Calculated properties

scheelite-type NaIO4; r2SCAN meta-GGA; max. polar LO freq. 873 cm^-1
MnInGaF6 in P312; r²SCAN+U and HSE06; max. polar LO freq. 514 cm^-1
W2MoSe4S2 in No. 156; r²SCAN and r²SCAN+rVV10; max. polar LO freq. 425 cm^-1
ordered Zr0.5Ti0.5O2 in No. 18; r2SCAN meta-GGA; max. polar LO freq. 806 cm^-1
Bi2W2O9 in Pbcn; r2SCAN meta-GGA; max. polar LO freq. 1011 cm^-1
RbTiBr3 in No. 2; r²SCAN+U+rVV10 and HSE06; max. polar LO freq. 257 cm^-1
trirutile Fe2TeO6; r²SCAN+U and HSE06; max. polar LO freq. 774 cm^-1
doubly ordered perovskite NaYNiWO6; r²SCAN+U and HSE06; max. polar LO freq. 893 cm^-1
BiMgO3 in No. 146; r2SCAN meta-GGA; max. polar LO freq. 612 cm^-1
SrMgO2 in No. 62; r2SCAN meta-GGA; max. polar LO freq. 687 cm^-1
Sr3(BO3)P in No. 194; r2SCAN meta-GGA; max. polar LO freq. 1300 cm^-1
Pb3Zr2TiO9 in No. 156; r2SCAN meta-GGA; max. polar LO freq. 794 cm^-1
GaSiS3 in No. 162; r²SCAN and r²SCAN+rVV10; max. polar LO freq. 560 cm^-1
La3AgSiSe7 in No. 173; r2SCAN meta-GGA; max. polar LO freq. 447 cm^-1
ordered CdTe0.5S0.5 in No. 115; r²SCAN and r²SCAN+rVV10; max. polar LO freq. 272 cm^-1
SmMn(SeO3)2Cl in No. 2; r²SCAN+U and HSE06; max. polar LO freq. 842 cm^-1
hexagonal CrSi2; r2SCAN meta-GGA; max. polar LO freq. 512 cm^-1
CaZnVF6 in No. 163; r²SCAN+U and HSE06; max. polar LO freq. 520 cm^-1
Ba2CuO2F2 in No. 139; r²SCAN and HSE06; max. polar LO freq. 600 cm^-1
SrLaPSe in R3m; r²SCAN and r²SCAN+rVV10; max. polar LO freq. 289 cm^-1
chalcopyrite AgGaSe2 in No. 122; r2SCAN meta-GGA; max. polar LO freq. 263 cm^-1
Mn6OF11 in Cm; r²SCAN+U and HSE06; max. polar LO freq. 600 cm^-1
Nd2O2Te in No. 139; r2SCAN meta-GGA; max. polar LO freq. 537 cm^-1
LuCuB5O10 in No. 72; r²SCAN and HSE06; max. polar LO freq. 1554 cm^-1